Simulation summary

When the (110) surface of tetragonal Cu8Al (space group No. 139) (10.8 Å film) is calculated with DFT-PBEsol, the surface energy per unit area is 1.85 J m⁻².
When the (010) surface of monoclinic Fe2AgS3 (space group No. 14) (9.2 Å film) is calculated with DFT-r2SCAN (remark: doubtful: it includes the strain energy of another functional's geometry), the surface energy per unit area is 0.28 J m⁻².
We ran r²SCAN+D3(BJ)-ATM on the (110) surface of monoclinic Sn3Se4 (space group No. 12) (7.6 Å film) and found that its surface energy per unit area is 0.34 J m⁻².
We ran DFT-r2SCAN on the (100) surface of RbSnCl3 (space group P21/m) (10.9 Å film) and found that its surface energy per unit area is 0.13 J m⁻².
When the (100) surface of MgZnO2 (space group Pmmn) (4.5 Å film) is calculated with rigid-ion Morse (force field), the surface energy per unit area is 2.02 J m⁻².
When the (10-10) surface of LaNiIn (space group P-62m) (19.2 Å film) is calculated with DFT-HSE06 (remark: doubtful: it includes the strain energy of another functional's geometry), the surface energy per unit area is 1.11 J m⁻².
We ran EAM (force field) on the (100) surface of Ta6WMo (space group I4/mmm) (9.1 Å film) and found that its surface energy per unit area is 2.05 J m⁻².
We ran PET-MAD-S 1.6 (machine-learned potential) on the (001) surface of monoclinic Au3Cu2 (space group No. 12) (8.9 Å film) and found that its surface energy per unit area is 1.17 J m⁻². In experiments on Cu0.4Au0.6 (alloy), the mean surface energy is 0.91 J/m² (1123 K).